Within MACE-MPA-0 (machine-learned potential), IrPdGe4 [P4/mmm] is found to have a bulk modulus of 115 GPa.
Si2Sb2TeSe5 [P1] (at 3 GPa) was studied in HSE06+D3(BJ), where its calculated band gap equals 0.6 eV.